Simulation summary

When a surface W atom (bonded to 10 W, and to Cl and Si of the adsorbate; 0.1 Å above the adsorbate-free surface's top heavy atom; one of 5 alike) beside reacted Si2Cl6 (split into ClSi (on W), Cl2Si (on W) and 3 × Cl (on W)) on bare (110)-oriented tungsten surface (0.88 nm⁻² coverage) is calculated with RPBE ΔSCF on r2SCAN+rVV10 geometries (remark: its lab check passed, but had no case like this; other products may be lower), the binding energy of the W 4f7/2 photoemission line (zero at the Fermi level, calibrated using one measured line) is 31.32 eV and the W 4f7/2 binding energy shift relative to the substrate peak is -0.07 eV.